Simulation summary

Crystal & Symmetry & System & Functional & Result & observed \\
\hline
Ba2Mg6Si2Ge & Amm2 & - & r²SCAN & reflectance at 589 nm 49.40 %; refractive index at 589 nm 4.235; extinction coefficient at 589 nm 2.464; refractive index at 193 nm 0.623; extinction coefficient at 193 nm 1.688 & - \\
NaCl-type ZnSe & - & - & EV93 & reflectance at 589 nm 34.02 %; refractive index at 589 nm 3.789; extinction coefficient at 589 nm 0.195; refractive index at 193 nm 1.179; extinction coefficient at 193 nm 2.252 & ZnSe (F-43m): refractive index = 2.42 (infrared) \\
Pt$_{9}$CuIn$_{2}$ & P4/mmm & neutral Pt-site vacancy (site 4 of 4), 24-atom cell & PBEsol & reflectance at 589 nm 66.85 %; refractive index at 589 nm 2.764; extinction coefficient at 589 nm 4.380; refractive index at 193 nm 1.683; extinction coefficient at 193 nm 1.740 & - \\
rock-salt PbS & - & Tl dopant on a Pb site, 1 in 16 & r²SCAN & reflectance at 589 nm 41.06 %; refractive index at 589 nm 4.464; extinction coefficient at 589 nm 0.664; refractive index at 193 nm 0.875; extinction coefficient at 193 nm 1.654 & - \\
Rh6CoNiAl8 & I4/mmm & - & PBEsol & reflectance at 589 nm 47.70 %; extinction coefficient at 589 nm 2.641; refractive index at 193 nm 2.198; extinction coefficient at 193 nm 1.826 & - \\
Ir$_{3}$Ni$_{3}$GeSi$_{5}$ & Pmm2 & - & r²SCAN & reflectance at 589 nm 47.20 %; refractive index at 589 nm 3.361; extinction coefficient at 589 nm 2.538; refractive index at 193 nm 2.231; extinction coefficient at 193 nm 2.361 & - \\
ZrTiN2H2 & P4mm & - & LAK & reflectance at 589 nm 31.93 %; refractive index at 589 nm 3.521; extinction coefficient at 589 nm 0.501; refractive index at 193 nm 2.486; extinction coefficient at 193 nm 1.386 & - \\
Ca$_{2}$AgCu$_{3}$P$_{4}$ & P$\bar{4}$m2 & Sb dopant on a P site (site 3 of 3), 25% Sb & PBEsol+D3(BJ) & reflectance at 589 nm 43.83 %; extinction coefficient at 589 nm 2.277; refractive index at 193 nm 1.419; extinction coefficient at 193 nm 1.957 & - \\
hexagonal-diamond Ge & P63/mmc & Be substituting for Ge, 2.78% Be & r²SCAN & reflectance at 589 nm 38.53 %; refractive index at 589 nm 4.135; extinction coefficient at 589 nm 0.732; refractive index at 193 nm 0.983; extinction coefficient at 193 nm 2.716 & - \\
AlB2-type YB2 & P6/mmm & - & mBEEF & reflectance at 589 nm 32.61 %; refractive index at 589 nm 2.799; extinction coefficient at 589 nm 1.478; refractive index at 193 nm 2.456; extinction coefficient at 193 nm 1.507 & - \\
ordered Mg$_{0.125}$Zn$_{0.875}$O & I$\bar{4}$m2 & - & GAM & reflectance at 589 nm 13.38 %; refractive index at 589 nm 2.118; extinction coefficient at 589 nm 0.240; refractive index at 193 nm 1.971; extinction coefficient at 193 nm 0.596 & - \\
WMo3 & Fm-3m & - & MS-PBEl & reflectance at 589 nm 56.52 %; refractive index at 589 nm 4.224; extinction coefficient at 589 nm 3.401; refractive index at 193 nm 1.027; extinction coefficient at 193 nm 3.268 & - \\